[CCSD(T)//ωB97X-D3(BJ)] dissociative attachment of a free electron to HfOI₂ (gas phase, products HfI₂⁻ and O) (remark: not checked against measurements): thermochemical threshold energy at 0 K = 5.96 eV
[CCSD(T)//ωB97X-D3(BJ)] gas-phase ion-pair formation e⁻ + CH2C≡CH → CH2C⁺ + CH⁻ + e⁻, parent molecule: propargyl radical (remark: not checked against measurements): thermochemical threshold energy at 0 K = 16.76 eV
[ωB97M-V//ωB97X-D3(BJ)] gas-phase dissociative electron attachment e⁻ + BMe2(NEtMe) → BMe(NEtMe)⁻ + CH3 (remark: not checked against measurements): thermochemical threshold energy at 0 K = 4.48 eV
[B2GP-PLYP-D3(BJ)//ωB97X-D3(BJ)] the gas-phase dissociative electron attachment e⁻ + AlCl2(NHMe) → AlCl(NHMe)⁻ + Cl (remark: not checked against measurements): thermochemical threshold energy at 0 K = 3.41 eV
[B2GP-PLYP-D3(BJ)//ωB97X-D3(BJ)] gas-phase dissociative electron attachment e⁻ + SbH(NHMe)2 → SbH(NHMe)⁻ + NHMe (remark: not checked against measurements): thermochemical threshold energy at 0 K = 1.41 eV
[CCSD(T)//ωB97X-D3(BJ)] electron-induced heterolytic cleavage BHCl₂ → BCl₂⁺ + H⁻ in the gas phase (remark: not checked against measurements): thermochemical threshold energy at 0 K = 11.08 eV
[B2GP-PLYP-D3(BJ)//ωB97X-D3(BJ)] the gas-phase ion-pair formation e⁻ + Co(O2CH) → Co⁺ + O2CH⁻ + e⁻ (remark: not checked against measurements; the double hybrid and the other functionals disagree; spin-contaminated; an electronic state is unsure): thermochemical threshold energy at 0 K = 7.33 eV
[ωB97M-V//ωB97X-D3(BJ)] gas-phase dissociative electron attachment e⁻ + Ru(CO)3(NMe3) → Ru(CO)2(NMe3)⁻ + CO (remark: not checked against measurements): thermochemical threshold energy at 0 K = 1.12 eV
[r2SCAN-D4//ωB97X-D3(BJ)] electron-induced heterolytic cleavage TaCl₄(NH₂) → TaCl₃(NH₂)⁺ + Cl⁻ in the gas phase (remark: not checked against measurements): thermochemical threshold energy at 0 K = 7.07 eV
[r2SCAN-D4//ωB97X-D3(BJ)] the gas-phase ion-pair formation e⁻ + GeHMe2Cl → GeMe2Cl⁺ + H⁻ + e⁻ (remark: not checked against measurements): thermochemical threshold energy at 0 K = 9.71 eV
[ωB97M-V//ωB97X-D3(BJ)] gas-phase dissociative ionization e⁻ + TiMe → Ti + CH3⁺ + 2 e⁻ (remark: not checked against measurements; a ground state's spin is unsure): thermochemical threshold energy at 0 K = 11.84 eV
[CCSD(T)//ωB97X-D3(BJ)] gas-phase dissociative ionization e⁻ + GeMeBr3 → GeBr3 + CH3⁺ + 2 e⁻ (remark: not checked against measurements): thermochemical threshold energy at 0 K = 13.06 eV
[B2GP-PLYP-D3(BJ)//ωB97X-D3(BJ)] gas-phase ion-pair formation e⁻ + norbornadiene → C7H7⁺ (SMILES C1=CC2C=C[C]1C2) + H⁻ + e⁻, parent molecule: bicyclo[2.2.1]hepta-2,5-diene (remark: not checked against measurements): thermochemical threshold energy at 0 K = 11.34 eV
[CCSD(T)//ωB97X-D3(BJ)] dissociative ionization of gaseous GeH₂FCl into GeHFCl + H⁺ + 2 e⁻ by electron impact (remark: not checked against measurements): thermochemical threshold energy at 0 K = 17.15 eV
[PBE0-D3(BJ)//ωB97X-D3(BJ)] the gas-phase dissociative ionization e⁻ + Te(CF3)Cl → Te(CF3)⁺ + Cl + 2 e⁻ (remark: not checked against measurements): thermochemical threshold energy at 0 K = 11.77 eV
[B2GP-PLYP-D3(BJ)//ωB97X-D3(BJ)] gas-phase dissociative ionization e⁻ + SeCl(NEtMe) → SeCl⁺ + NEtMe + 2 e⁻ (remark: not checked against measurements): thermochemical threshold energy at 0 K = 11.62 eV
[PBE0-D3(BJ)//ωB97X-D3(BJ)] electron-impact ion-pair formation of V⁺ and H⁻ from gas-phase VH (remark: not checked against measurements): thermochemical threshold energy at 0 K = 8.62 eV
[ωB97M-V//ωB97X-D3(BJ)] gas-phase electron-impact dissociative ionization e + Ru(CO)₂(PH₃) → Ru(CO)₂⁺ + PH₃ + 2e (remark: not checked against measurements; unsure, as CCSD(T) disagrees): thermochemical threshold energy at 0 K = 8.55 eV
[CCSD(T)//ωB97X-D3(BJ)] gas-phase dissociative electron attachment e⁻ + V(NEtMe) → V + NEtMe⁻ (remark: not checked against measurements; a ground state's spin is unsure): thermochemical threshold energy at 0 K = 2.35 eV
[B2GP-PLYP-D3(BJ)//ωB97X-D3(BJ)] gas-phase dissociative electron attachment e⁻ + BCl2(NMe2) → BCl(NMe2) + Cl⁻ (remark: not checked against measurements): thermochemical threshold energy at 0 K = 1.57 eV
[ωB97M-V//ωB97X-D3(BJ)] formation of the Si(NH₂)⁺/NH₂⁻ ion pair in electron collisions with free Si(NH₂)₂ molecules (remark: not checked against measurements): thermochemical threshold energy at 0 K = 10.30 eV
[CCSD(T)//ωB97X-D3(BJ)] electron-induced heterolytic cleavage TaF₂Cl₃ → TaFCl₃⁺ + F⁻ in the gas phase (remark: not checked against measurements): thermochemical threshold energy at 0 K = 9.48 eV
[ωB97M-V//ωB97X-D3(BJ)] electron-induced heterolytic cleavage ClCO → CO⁺ + Cl⁻ in the gas phase (remark: not checked against measurements): thermochemical threshold energy at 0 K = 10.92 eV
[r2SCAN-D4//ωB97X-D3(BJ)] gas-phase dissociative ionization e⁻ + SiH3Ph → SiH3 + Ph⁺ + 2 e⁻ (remark: not checked against measurements): thermochemical threshold energy at 0 K = 12.04 eV
[ωB97M-V//ωB97X-D3(BJ)] dissociative attachment of a free electron to Sn(SiCl₃)Cl₃ (gas phase, products Sn(SiCl₃)Cl₂⁻ and Cl) (remark: not checked against measurements): thermochemical threshold energy at 0 K = -0.26 eV
[PBE0-D3(BJ)//ωB97X-D3(BJ)] gas-phase electron-impact dissociative ionization e + FeO(OH) → FeO⁺ + OH + 2e (remark: not checked against measurements; a ground state's spin is unsure): thermochemical threshold energy at 0 K = 12.38 eV
[CCSD(T)//ωB97X-D3(BJ)] dissociative electron attachment to gas-phase CFClBrI yielding Br⁻ and CFClI (remark: not checked against measurements): thermochemical threshold energy at 0 K = -0.79 eV
[PBE0-D3(BJ)//ωB97X-D3(BJ)] gas-phase ion-pair formation e⁻ + GeMe2I2 → GeMe2I⁺ + I⁻ + e⁻ (remark: not checked against measurements): thermochemical threshold energy at 0 K = 6.72 eV
[r2SCAN-D4//ωB97X-D3(BJ)] gas-phase dissociative ionization e⁻ + SiMe2(tBu) → SiMe2 + tBu⁺ + 2 e⁻ (remark: not checked against measurements): thermochemical threshold energy at 0 K = 9.07 eV
[ωB97M-V//ωB97X-D3(BJ)] gas-phase electron-impact dissociative ionization e + SnCl₃(NSi₂H₆) → SnCl₂(NSi₂H₆)⁺ + Cl + 2e (remark: not checked against measurements): thermochemical threshold energy at 0 K = 11.55 eV
[B2GP-PLYP-D3(BJ)//ωB97X-D3(BJ)] gas-phase electron-impact dissociative ionization e + TaH₄ → TaH₃⁺ + H + 2e (remark: not checked against measurements): thermochemical threshold energy at 0 K = 10.68 eV
[B2GP-PLYP-D3(BJ)//ωB97X-D3(BJ)] gas-phase dissociative ionization e⁻ + Rh(OMe) → Rh⁺ + OCH3 + 2 e⁻ (remark: not checked against measurements; an atom's spin-orbit lowering may be too small): thermochemical threshold energy at 0 K = 9.88 eV